ordered Sr1.5Ca0.5Zn in No. 123, neutral strontium monovacancy (14-fold site), 24-atom cell by BLYP → average DOS within approximately ±0.4 eV of the Fermi level 0.905 states/eV per atom
Cd5ZnS3Se3 in Pm, neutral Cd vacancy (site 4 of 5), 24-atom cell by PBEsol → calculated largest eigenvalue gap in the neighborhood of the Fermi level 0.962 eV, calculated electronic gap between occupied and empty levels 0.000 eV
TiTaNbRh in No. 99, gold dopant on a rhodium site, 12.5% Au by r2SCAN → lattice parameter along the a axis 3.212 Å, unit cell dimension c 6.430 Å, average of the 8 shortest interatomic distances from the doping site 2.803 Å, relative change in mean atomic volume 0.765 %
ordered In0.25Ga0.375Al0.375P in No. 6, zinc dopant on an indium site (site 1 of 2), 1 in 4 by vdW-DF-cx → calculated largest eigenvalue gap in the neighborhood of the Fermi level 1.310 eV, calculated electronic gap between occupied and empty levels 0.000 eV
Ba2Pb4HfO8 in No. 139 by WC → calculated VBM–CBM gap 1.02 eV
RhSbS3 in No. 11 by r²SCAN+D3(BJ) → lattice parameter along the a axis 6.308 Å, cell length b 3.635 Å, unit cell dimension c 8.929 Å, mass density 5.204 g/cc, avg. NN distance rNN 2.426 Å, conventional unit-cell parameter β 90.40 deg
Na4GaI5 in C2/m by PBEsol → lowest zone-centre optic mode frequency (negative when imaginary) 36.74 cm-1
BaAg2VS4 in I222, (010) surface, 3.5 Å film by EV93 → electron affinity (EA) 3.84 eV
Ta3WMn2, (101)-oriented film, about 12 Å thick ({310} on the underlying cubic axes) by r2SCAN → average DOS within approximately ±0.2 eV of the Fermi level 0.562 states/eV per atom, spin polarization near EF 6.77 %, largest local magnetic moment (spin contribution) 4.121 Bohr magnetons
Ga6AlP6As in No. 160, neutral phosphorus-on-gallium antisite (site 5 of 6), 42-atom cell by r2SCAN → avg. 1NN radial relaxation around the defect (+ outward, − inward) 0.053 Å, largest host-atom relaxation distance 0.086 Å
VPd, (001)-oriented film, about 12 Å thick, with Ni for the outermost Pd by HSE06 → average DOS within approximately ±0.2 eV of the Fermi level 0.918 states/eV per atom
BaAu3Si (11-20) surface in No. 160, 10.1 Å film by LDA (remark: doubtful: it includes the strain energy of another functional's geometry) → surface formation energy 1.25 J/m2
Zr4InGeN2 in No. 187, neutral nitrogen interstitial, 32-atom cell, from the pure elements by PET-OMAD-S (machine-learned potential) → defect formation enthalpy ΔHf 0.01 eV
ST12 germanium, substitutional nickel dopant (site 1 of 2), 1 in 48 by r2SCAN → lattice parameter along the a axis 5.938 Å, unit cell dimension c 7.091 Å, average of the 4 shortest interatomic distances from the doping site 2.347 Å, relative change in mean atomic volume -0.728 %
CaNi2RuO6 in No. 146, aluminum dopant on a ruthenium site, 1 in 4 by r2SCAN → lattice parameter along the a axis 5.104 Å, unit cell dimension c 14.05 Å, average of the 6 shortest interatomic distances from the doping site 1.919 Å, relative change in mean atomic volume -1.753 %
ordered Cd0.5Hg0.5Te in No. 156 by HSE03 → calculated minimum direct band gap 0.414 eV
HfTaW2Si2 (110) surface in No. 42, 6.5 Å film by HISS (remark: doubtful: it includes the strain energy of another functional's geometry) → surface formation energy 2.58 J/m2
In3Al2P4As in Imm2, (010) surface, 6.1 Å film by r2SCAN (remark: doubtful: it includes the strain energy of another functional's geometry) → surface formation energy 0.86 J/m2
TaMo6 in No. 139 by PBEsol → V/N 15.6 Å³ per atom
Pd2Ni2AgIn5 in No. 156, neutral indium monovacancy (site 4 of 5), 30-atom cell, from the pure elements by LDA (remark: doubtful: it includes the strain energy of another functional's geometry) → defect formation enthalpy ΔHf 2.46 eV
Sn2NiF6 in No. 147 by PBEsol+DMFT → max. long-lived d moment (PM state) 1.935 Bohr magnetons, largest instantaneous d-electron local moment 1.952 Bohr magnetons
Mg8LaSb6 in R-3, (10-11) surface, 13.3 Å film by PBEsol → average DOS within approximately ±0.2 eV of the Fermi level 0.356 states/eV per atom
ZrNb2N3 in No. 155, neutral niobium monovacancy (site 1 of 2), 48-atom cell by MS-B86bl → average DOS within approximately ±0.4 eV of the Fermi level 0.354 states/eV per atom
La4Zn3Si5 in No. 187, indium dopant on a zinc site (site 2 of 2), 1 in 9 by PET-OMat-S (machine-learned potential) → substitutional energy 0.56 eV
LiMgN in F-43m, (110) surface, 7.0 Å film by sX-LDA → electron affinity (EA) 2.84 eV
Pt2Al3 in P-3m1, Sc substituting for Al (6-fold site), 1 in 18 by r2SCAN → lattice parameter along the a axis 4.242 Å, unit cell dimension c 5.199 Å, average of the 6 shortest interatomic distances from the doping site 2.664 Å, relative change in mean atomic volume 1.683 %
Ti2C (dititanium carbide) in No. 227, yttrium dopant on a titanium site, 12.5% Y by LDA → average DOS within approximately ±0.4 eV of the Fermi level 0.642 states/eV per atom
VRhSb (110) surface in No. 216, 4.2 Å film by HSE06 (remark: doubtful) → vacuum work function 4.51 eV
Ta2Nb5Pd in No. 139 by HSE06 → average DOS within approximately ±0.4 eV of the Fermi level 0.804 states/eV per atom
RhGaSe3 in No. 11, 2D slab, 2 layers by sX-LDA → electron affinity (EA) 4.74 eV
ordered Hf0.5Zr0.5Si (110) surface in No. 123, 8.0 Å film by PET-OMAD-S (machine-learned potential) → surface formation energy 1.24 J/m2
Ni7Sn in P-6m2, Pt substituting for Ni (site 1 of 3), 1 in 21 by PBEsol → substitutional energy -0.61 eV